DFT results

We ran rev-vdW-DF2//r²SCAN+rVV10 on HfCl4 adsorbed on a full inhibitor layer of aniline (bound by aniline → C6H6N* + ½ H2; 2.7 per nm²) on W (110), bare (1.48 nm² cell) (remark: not checked against measurements) and found that its ΔE_ads for the molecularly adsorbed state (negative = stable) is -0.58 eV.

We ran transition-state theory on optB88-vdW//r²SCAN+rVV10 on the reaction [C3H4F3S]* + HfCl4 → Cl* + [C3H4F3S]HfCl3 at a full inhibitor layer of CF3C2H4SH (bound by CF3C2H4SH → C3H4SF3* + ½ H2; 5.7 per nm²), less one molecule per cell, on Ru (0001), bare (1.57 nm² cell, gas at 10 Pa) (remark: not checked against measurements; from a constrained structure, not a true saddle; the products lie above the transition state; the reference layer relaxed to a lower form; the top may be a constrained point on the way into the layer; with estimated vibrations) and found that its activation energy for reaction out of the adsorbed state from the Arrhenius equation at 250 °C is 0.63 eV, its log10(k/s⁻¹) from the adsorbed state at 250 °C is 6.3 and its base-10 logarithm of the reactive sticking coefficient, 250 °C is -6.6.

We ran rev-vdW-DF2//r²SCAN+rVV10 on the reaction O-H* + CoCp2 → O-Co(C5H5)* + CpH (CoCp2 = bis(cyclopentadienyl)cobalt) on a-HfO2 with a surface OH coverage of 6.7 per nm² (1.19 nm² cell) (remark: not checked against measurements; its electronic state is in doubt; one patch of a glass that a learned potential made) and found that its ΔE_rxn (separated reactants → separated products) is 0.70 eV and its by-product desorption energy is 0.94 eV.

When the reaction Ru(chd)(CO)2* + H2 → Ru(chd)(CO)(H2)* + CO on TiN(111), with a full layer of O in the places of the next N, and H on one O in three, carrying the product of Ru(chd)(CO)3 → Ru(chd)(CO)2* + CO (0.93 nm² cell, gas at 10 Pa) is calculated with transition-state theory on rev-vdW-DF2//r²SCAN+rVV10 (remark: not checked against measurements; the ligand could probably leave far faster unaided; the saddle may be that of another motion; with estimated vibrations), the log10(k/s⁻¹) from the adsorbed state at 250 °C is -6.3.

When the reaction O-H* + Mo(NMe2)4 → O-Mo(NMe2)3* + HNMe2 (Mo(NMe2)4 = tetrakis(dimethylamido)molybdenum) on amorphous RuO2 film on Ru(0001) bearing 3.8 OH/nm² (model of the native oxide on Ru) (1.57 nm² cell) is calculated with optB88-vdW//r²SCAN+rVV10 (remark: not checked against measurements; its electronic state is in doubt; one patch of a glass that a learned potential made), the E(adsorbed products) − E(separated reactants) is -3.95 eV, the ΔE_rxn (separated reactants → separated products) is -3.44 eV, the E(separated products) − E(separated reactants), with the surface annealed is -3.70 eV and the by-product desorption energy is 0.51 eV.

We ran rev-vdW-DF2//r²SCAN+rVV10 on the reaction HfCl4 → HfCl3* + Cl* at a full inhibitor layer of octylphosphonic acid (bound by OctPO3H2 → PC8H18O3* + ½ H2; 5.4 per nm²), less one molecule per cell, on Cu (111), bare (1.48 nm² cell) (remark: not checked against measurements; from a constrained structure, not a true saddle; the inhibitors move aside, over an unknown barrier; the reference layer relaxed to a lower form; the top may be a constrained point on the way into the layer) and found that its ΔE‡ relative to the separated reactants is 1.41 eV and its TS energy on the inhibited surface relative to that on the uninhibited surface, each at its best site is 2.05 eV.

When the reaction MoOCl4 → MoOCl4* (with its Mo=O added across a bond of the surface's Si, which opens) on Cl-terminated α-cristobalite SiO2(101) (4.9 Cl/nm²) (1.63 nm² cell, gas at 10 Pa) is calculated with transition-state theory on r²SCAN+rVV10 (remark: this method missed its lab check on sticking probabilities; with estimated vibrations), the base-10 logarithm of the Arrhenius A factor for reaction from the adsorbed precursor state in s⁻¹ at 250 °C is 11.4 and the log10(k/s⁻¹) from the adsorbed state at 250 °C is -9.8.

When the reaction Si3H8 → SiH(SiH3)2* + H* (with one of the surface's OH pulled off it and onto the Si in the product's settled form, so that the unit has no bond to the surface) on a-Al2O3 with a surface OH coverage of 7.2 per nm² (1.11 nm² cell, gas at 10 Pa) is calculated with transition-state theory on HSE06-D3(BJ)//r²SCAN+rVV10 (remark: r2SCAN+rVV10 missed its lab check on sticking probabilities; a higher saddle may lie on the way; a product has no bond to the surface, and might desorb; includes a surface proton's move; one patch of a glass that a learned potential made; the product can fall back, so it assumes a further step that takes 1 s; the slab has a lower form; with estimated vibrations), the log10 of net reaction events per site per second at 150 °C, disregarding competing reactions is -11.8, the log10 of net reaction events per site per second at 250 °C, disregarding competing reactions is -12.4, the log10 of net reaction events per site per second at 350 °C, disregarding competing reactions is -12.8 and the log10 of net reaction events per site per second at 450 °C, disregarding competing reactions is -13.0.

We ran optB88-vdW//r²SCAN+rVV10 on TiCl4 adsorbed on a full inhibitor layer of acetylacetone (enol) (bound by Hacac + OH* → C5H7O2* + H2O; 2.0 per nm²), less one molecule per cell, on a-TiO2 with a surface OH coverage of 4.1 per nm² (1.46 nm² cell) (remark: not checked against measurements; a better pose may have been missed; one patch of a glass that a learned potential made) and found that its ΔE_ads for the molecularly adsorbed state (negative = stable) is -0.97 eV.

We ran optB88-vdW//r²SCAN+rVV10 on tetrakis(dimethylamido)hafnium adsorbed on a full inhibitor layer of phenol (bound by phenol → C6H5O* + H*; 1.7 per nm²) on amorphous Si3N4 with 4.3 NH2 and 4.3 NH per nm² (1.16 nm² cell) (remark: not checked against measurements; one patch of a glass that a learned potential made; the slab has a lower form) and found that its ΔE_ads for the molecularly adsorbed state (negative = stable) is -1.41 eV.

We ran transition-state theory on HSE06-D3(BJ)//r²SCAN+rVV10 on bis(ethylcyclopentadienyl)ruthenium adsorbed on a full inhibitor layer of aniline (bound by aniline + OH* → C6H6N* + H2O; 4.3 per nm²), less one molecule per cell, on a-InGaZnO4 with a surface OH coverage of 6.9 per nm² (1.16 nm² cell, gas at 10 Pa) (remark: not checked against measurements; crowded by its periodic images; one patch of a glass that a learned potential made; the slab has a lower form; with estimated vibrations) and found that its log₁₀ of the equilibrium fractional surface coverage of the undissociated molecule at 250 °C, reactions excluded is -6.0.

When MoCl5 adsorbed on a full inhibitor layer of butylphosphonic acid (bound by BuPO3H2 + OH* → PC4H10O3* + H2O; 3.4 per nm²), less one molecule per cell, on a-MoO3 surface (4.1 OH nm⁻²) representing the native oxide of molybdenum (1.46 nm² cell, gas at 10 Pa) is calculated with transition-state theory on r²SCAN+rVV10 (remark: not checked against measurements; one patch of a glass that a learned potential made; the reference layer relaxed to a lower form; with estimated vibrations), the log₁₀ of the equilibrium fractional surface coverage of the undissociated molecule at 400 °C, reactions excluded is -6.4.